Ba$_{2}$GeTe$_{2}$Se$_{2}$ (P2$_{1}$/m), antimony at the germanium position; r2SCAN+rVV10 with HSE06 band edges; emission width at 300 K (hole capture at charge -1) 0.30 eV
C54 RuAl$_{2}$(010), Al termination above Ru; DFT (r2SCAN); work function 4.86 eV
Nd$_{10}$S$_{19}$ (P4$_{2}$/n), fluorine at the sulfur position, site 8g at 0.05 0.15 0.56, in the growth that favours it most; r2SCAN with HSE06 band edges; formation energy with Fermi level at valence band top (charge +1) 0.70 eV; formation energy with Fermi level at valence band top (charge 0) 1.87 eV
RbDyO$_{2}$ (R$\bar{3}$m), rubidium on the dysprosium site; r2SCAN with HSE06 band edges (remark: further charges may be stable); zero phonon line (electron capture at charge -1) 3.41 eV; relaxation energy (electron capture at charge -1) 1.01 eV; mean phonon energy (electron capture at charge -1) 35 meV; lower bound on the Huang Rhys factor (electron capture at charge -1) 28.8; classical barrier to nonradiative capture (electron capture at charge -1) 1.42 eV; emission peak if radiative (electron capture at charge -1) 2.40 eV
KHgSbS$_{3}$(11$\bar{3}$) (C2/c), a half layer of K termination above S, from the bulk band edges; hybrid DFT (HSE06); electron affinity 2.67 eV
Ag2In2Se3S (C2), (110) surface, ending in Ag over Se, Ag and Se, from the bulk band edges; hybrid DFT (HSE06); electron affinity 4.79 eV
MgInGaTe$_{4}$(110) (I$\bar{4}$), a half layer of MgGa termination above Te, from the bulk band edges; hybrid DFT (HSE06); ionization potential 5.85 eV
Al$_{3.5}$In$_{0.5}$C$_{3}$ (R$\bar{3}$m), random substitutional alloy; DFT (r2SCAN); mixing energy 48.4 meV/atom; interaction parameter 0.774 eV per shared site; density 3.68 g/cm³; volume above Vegard's law 0.3 %